First-principles data

## hexagonal Yb3Si5(10-10) on a tetragonal lanthanum oxytelluride (101) substrate
r²SCAN+rVV10 results
remark: this method failed a lab check: work of separation
work of separation: 1.34 J m-2

## cubic gallium antimonide (110) covered by cubic TiPtSn(110)
r²SCAN+rVV10 with HSE06 band edges results
valence band offset of TiPtSn with respect to GaSb: 0.0471 eV
conduction band offset of TiPtSn with respect to GaSb: 0.638 eV